Simulation summary

Crystal; Space group; Case; Method; Cell volume per atom [Å3/atom]
orthorhombic In3GdO6; Pcca; -; r2SCAN meta-GGA; 13.8
triclinic VPtSbS6; P-1; -; r2SCAN+rVV10; 20.4
tetragonal PdNi3Cr3; P4/mmm; -; r2SCAN meta-GGA; 12.3
Au2SbSe3; P-1; no spin; r2SCAN+rVV10; 26.4